- MgZn7O8 (space group Cm), neutral Mg vacancy, Mg-rich: DFT (r2SCAN) energy of formation 8.72 eV
- MgInBr3 (space group Pnma), (001) facet, top layer Br, then In, from the bulk band edges: r²SCAN+rVV10 electron affinity 3.67 eV